Calculated properties

SnSiO4 [P2, No. 3] / PBEsol / smallest first-neighbour distance of silicon: 1.636 Å / largest Si–ligand distance in the first coordination shell: 1.661 Å